DFT results

* GaO (gallium oxide) in Imm2, no. 44, +1% uniaxial strain along [010]: BLYP mean high-frequency relative permittivity 4.391, orientationally averaged refractive index in the long-wavelength limit 2.095
* Cs<sub>3</sub>KAg<sub>2</sub>P<sub>2</sub> (cesium potassium silver phosphide) in Pm, no. 6: r²SCAN+D3(BJ)-ATM (remark: doubtful) mean high-frequency relative permittivity 6.113, orientationally averaged refractive index in the long-wavelength limit 2.473
* Ca<sub>2</sub>AlTaO<sub>6</sub> (calcium aluminum tantalum oxide) in Fm-3m, no. 225: AM05 mean high-frequency relative permittivity 4.408, orientationally averaged refractive index in the long-wavelength limit 2.100, birefringence n<sub>∥</sub> − n<sub>⊥</sub> relative to the optic axis 0.000
* AlZn2SbSO5 in P1: r²SCAN+D3(BJ) mean high-frequency relative permittivity 4.709, orientationally averaged refractive index in the long-wavelength limit 2.170
* InCu<sub>2</sub>BSe<sub>4</sub> in I-4, no. 82: PBEsol (remark: doubtful) mean high-frequency relative permittivity 11.43, orientationally averaged refractive index in the long-wavelength limit 3.380
* Ba<sub>2</sub>PtH<sub>4</sub> (barium platinum hydride) in I4/mmm, no. 139, on the lattice of Sr2PtH4: PBEsol (remark: doubtful: two programs disagree under PBEsol) mean high-frequency relative permittivity 8.580, orientationally averaged refractive index in the long-wavelength limit 2.929, birefringence n<sub>∥</sub> − n<sub>⊥</sub> relative to the optic axis -0.173
* double perovskite TaScBa<sub>2</sub>O<sub>6</sub>: AM05 mean high-frequency relative permittivity 4.999, orientationally averaged refractive index in the long-wavelength limit 2.236, birefringence n<sub>∥</sub> − n<sub>⊥</sub> relative to the optic axis 0.000
* NaRhTe<sub>2</sub> (sodium rhodium telluride) in R-3m, no. 166: r²SCAN+D3(BJ)-ATM (remark: doubtful) mean high-frequency relative permittivity 15.51, orientationally averaged refractive index in the long-wavelength limit 3.938
* NaLaHf<sub>2</sub>O<sub>6</sub> (sodium lanthanum hafnium oxide) in R3, no. 146: PBEsol mean high-frequency relative permittivity 4.618, orientationally averaged refractive index in the long-wavelength limit 2.149, birefringence n<sub>∥</sub> − n<sub>⊥</sub> relative to the optic axis -0.049
* K<sub>2</sub>NaAuO (potassium sodium gold oxide) in P4/mmm, no. 123: SOGGA11 (remark: doubtful) mean high-frequency relative permittivity 5.369, orientationally averaged refractive index in the long-wavelength limit 2.317
* KRhSe<sub>2</sub> (potassium rhodium selenide) in P-3m1, no. 164: PBEsol (remark: doubtful) mean high-frequency relative permittivity 11.98, orientationally averaged refractive index in the long-wavelength limit 3.462
* KPS<sub>3</sub> in Immm, no. 71: PBEsol mean high-frequency relative permittivity 4.426, orientationally averaged refractive index in the long-wavelength limit 2.104
* Mg<sub>2</sub>CdZn<sub>2</sub>O<sub>5</sub> (magnesium cadmium zinc oxide) in R3m, no. 160: PBEsol (remark: doubtful) mean high-frequency relative permittivity 4.884, orientationally averaged refractive index in the long-wavelength limit 2.210
* RbBrF<sub>2</sub> in P6<sub>3</sub>/mmc, no. 194: r²SCAN mean high-frequency relative permittivity 2.110, orientationally averaged refractive index in the long-wavelength limit 1.453, birefringence n<sub>∥</sub> − n<sub>⊥</sub> relative to the optic axis 0.203
* Sc<sub>3</sub>Cd<sub>3</sub>As<sub>3</sub>Se<sub>2</sub>S in Cm, no. 8: r²SCAN mean high-frequency relative permittivity 6.986, orientationally averaged refractive index in the long-wavelength limit 2.643
* Rb2PdSe2 in Immm: r²SCAN+D3(BJ) mean high-frequency relative permittivity 5.668, orientationally averaged refractive index in the long-wavelength limit 2.381